Calculated properties

Within DFT (r2SCAN), Sn3Ge4Si5 (Cm) is found to have a lattice constant a of 21.30 Å, a unit-cell edge length b of 4.070 Å and a unit cell dimension c of 6.741 Å.
the HfPt8 (100) surface (I4/mmm) (4.2 Å film) was studied in PET-MAD-S 1.6 (machine-learned potential), where its E_surf equals 2.26 J/m2.
Within DFT-LDA, the (100) surface of NbRh5 (Cmmm) (7.7 Å film) is found to have an electronic DOS in a window of about ±0.2 eV centered on the Fermi energy of 1.363 states/eV per atom.
the Cu3Sn2Bi (10-10) surface (P6_3/mmc) (7.3 Å film) was studied in r2SCAN+SOC (remark: doubtful: it includes the strain energy of another functional's geometry), where its E_surf equals 0.59 J/m2.
Within r2SCAN+D3(BJ)-ATM, half-Heusler TiPdGe is found to have a theoretical widest gap in the density of states around EF of 0.757 eV and a theoretical ε(lowest unoccupied) − ε(highest occupied) of 0.757 eV.
FeNi3P2 (C2/c) was studied in DFT (PBEsol) (remark: doubtful: it relaxed to a cell whose proportions differ from the given one's by over 8%), where its volume equals 11.0 Å^3/atom.
The neutral point defect Cu_i in ordered Sn0.5Ge0.5 (P-4m2) (32-atom cell, Ge-rich) was studied in hybrid DFT (HSE06) (remark: doubtful: it includes the strain energy of another functional's geometry), where its formation energy equals 1.22 eV.
Within DFT (PBEsol), Sr2AgCu3As4 (P-4m2) is found to have an electronic DOS in a window of about ±0.4 eV centered on the Fermi energy of 0.326 states/eV per atom.
Within MACE-MPA-0 (machine-learned potential), the IrSi (100) surface (P2_1/c) (16.8 Å film) is found to have an E_surf of 1.67 J/m2.
Within DFT (r2SCAN), Ir4YBiO12 (C2/m) is found to have a magnetic moment per atom of 0.27 Bohr magnetons per atom.
Mg6ZnAl (Cmmm) was studied in PET-OMat-S (machine-learned potential), where its volume equals 20.6 Å^3/atom.
Within SevenNet-0+D3(BJ) (machine-learned potential), the neutral point defect As_Se in a sheet of AsSeCl (36-atom cell, from the pure elements) (remark: doubtful: it relaxed to a cell whose proportions differ from the given one's by over 8%) is found to have a formation energy of 0.35 eV.
The point defect W_Sc (15-fold site) in Sc5Si3 (P6_3/mcm) (1 in 30) was studied in PET-OMAD-S (machine-learned potential), where its substitutional energy equals 1.73 eV.
Within DFT (r2SCAN), the neutral point defect Sr_Mg (5-fold site) in Sr2Mg3GaSn4 (P-4m2) (30-atom cell, from the pure elements) is found to have a formation energy of 0.55 eV.
The (110) surface of Y3Au2Ga (P4/mmm) (7.5 Å film) was studied in hybrid DFT (HSE06), where its work function Φ equals 3.49 eV.
The neutral point defect V_N in Sc5CN4 (I4/m) (30-atom cell, from the pure elements) was studied in DFT (PBEsol), where its formation energy equals 1.97 eV.